When the interface of Sn0.03125Ge0.96875 with Sn0.09375Si0.90625, pseudomorphic on Ge(001) is calculated with HSE06 + SOC, the conduction band step from Sn0.03125Ge0.96875 to Sn0.09375Si0.90625 is -0.547 eV, the valence band step from Sn0.09375Si0.90625 to Sn0.03125Ge0.96875 is 0.494 eV and the computed energy gap of Sn0.03125Ge0.96875 is 0.614 eV.
When the ZnSnP2(100) (I-42d)/MgSiAs2(001) (I-42d) interface, fit 3 is calculated with hybrid DFT (HSE06) (remark: not checked against measurements), the valence band step from MgSiAs2 to ZnSnP2 is 0.05 eV and the conduction band step from MgSiAs2 to ZnSnP2 is 0.02 eV.
When a film of Pt(100) (Fm-3m) on InGaSb2(001) (P-4m2) [zincblende (100)] is calculated with r²SCAN+rVV10, the minimum atom–atom distance between film and substrate is 2.48 Å and the interface dipole (ID) is 1.41 eV.
We ran r²SCAN+rVV10 with HSE06 band edges on I4/mmm ZrAl3(001) on Ibam Na3AgO2(001) (remark: this method failed a lab check: a barrier's change between two metals on one substrate) and found that its Schottky barrier height for electrons is 0.19 eV and its Schottky barrier height for holes is 2.10 eV.
When CaSi3 on amorphous HfO2 is calculated with r²SCAN with HSE06 band edges (remark: a learned potential made the glass; doubtful), the Schottky barrier height for holes is 4.55 eV.
When a vertical SnS/ZrNBr heterostructure of monolayers is calculated with r²SCAN+rVV10 with HSE06 band edges, the conduction band step from ZrNBr to SnS is 1.486 eV.
When the interface of Al0.1875In0.8125As with InP, pseudomorphic on InP(110) is calculated with HSE06 + SOC, the conduction band step from Al0.1875In0.8125As to InP is 0.146 eV, the valence band step from InP to Al0.1875In0.8125As is 0.465 eV, the computed energy gap of Al0.1875In0.8125As is 0.773 eV and the computed energy gap of InP is 1.384 eV.
When a film of BaAg5(0001) (P6/mmm) on BAs(111)B (F-43m) is calculated with r²SCAN+rVV10, the minimum atom–atom distance between film and substrate is 2.53 Å.